DFT results

MACE-MPA-0+D3(BJ) (machine-learned potential) run on C in Fd-3m, (111) surface, 22.6 Å film, hydrogen-capped finished: surface energy referenced to the bulk and molecular H2 = -1.577 J/m2
PET-MAD-S 1.6 (machine-learned potential) run on 4H-SiC (10-10) surface in #186, H-terminated 8.0 Å slab finished: surface energy referenced to the bulk and molecular H2 = 0.078 J/m2
SevenNet-0 (machine-learned potential) run on SiGe (11-20) surface in #166, H-terminated 7.9 Å slab finished: surface energy referenced to the bulk and molecular H2 = 0.117 J/m2
PET-MAD-S 1.6 (machine-learned potential) run on GeSi3 in C2/m, (001) surface, 20.0 Å film, hydrogen-capped finished: surface energy referenced to the bulk and molecular H2 = 0.597 J/m2
SevenNet-l3i5+D3(BJ) (machine-learned potential) run on 2H-Ge (11-20) surface, H-terminated 8.0 Å slab finished: surface energy referenced to the bulk and molecular H2 = 0.592 J/m2
GGA-PBE run on SnGe5 in C2/m, (100) surface, 12.5 Å film, hydrogen-capped finished: surface energy referenced to the bulk and molecular H2 = 0.381 J/m2
GGA-PBEsol run on SiSn (100) surface in #40, H-terminated 4.2 Å slab (remark: doubtful: the reference from which the result counts may be unsound) finished: surface energy referenced to the bulk and molecular H2 = 0.205 J/m2
PET-OMat-S (machine-learned potential) run on Si in Ia-3, (001) surface, 13.3 Å film, hydrogen-capped finished: surface energy referenced to the bulk and molecular H2 = 0.025 J/m2
GGA-PBEsol run on SnGe (0001) surface in #166, H-terminated 7.1 Å slab finished: surface energy referenced to the bulk and molecular H2 = 0.413 J/m2
GGA-PBEsol run on SnGe3 (001) surface in #12, H-terminated 7.2 Å slab finished: surface energy referenced to the bulk and molecular H2 = 0.620 J/m2
SCAN run on SnGeSi4 (11-20) surface in #156, H-terminated 4.0 Å slab (remark: doubtful: it includes the strain energy of another functional's geometry) finished: surface energy referenced to the bulk and molecular H2 = 0.144 J/m2
GGA-PBEsol run on SnSi3 (010) surface in #42, H-terminated 14.5 Å slab (remark: doubtful: it includes the strain energy of another functional's geometry) finished: surface energy referenced to the bulk and molecular H2 = 0.311 J/m2
PBE+D3 run on Sn2SiGe3 (11-20) surface in #156, H-terminated 4.2 Å slab (remark: doubtful: it includes the strain energy of another functional's geometry) finished: surface energy referenced to the bulk and molecular H2 = 0.372 J/m2
MACE-MPA-0 (machine-learned potential) run on SnSi2Ge3 in I-4m2, (100) surface, 4.0 Å film, hydrogen-capped finished: surface energy referenced to the bulk and molecular H2 = 0.165 J/m2
r2SCAN meta-GGA run on SnSi2 (100) surface in #119, H-terminated 4.1 Å slab finished: surface energy referenced to the bulk and molecular H2 = 0.216 J/m2
DFT-LDA run on diamond cubic Sn (110) surface, H-terminated 11.5 Å slab finished: surface energy referenced to the bulk and molecular H2 = 0.342 J/m2
SevenNet-l3i5 (machine-learned potential) run on GeSi4 (100) surface in #12, H-terminated 11.3 Å slab finished: surface energy referenced to the bulk and molecular H2 = 0.270 J/m2
GGA-PBE run on Ge3Si (11-20) surface in #156, H-terminated 10.0 Å slab finished: surface energy referenced to the bulk and molecular H2 = 0.295 J/m2
PET-OMat-S (machine-learned potential) run on Ge2Si (001) surface in #63, H-terminated 6.6 Å slab finished: surface energy referenced to the bulk and molecular H2 = 0.153 J/m2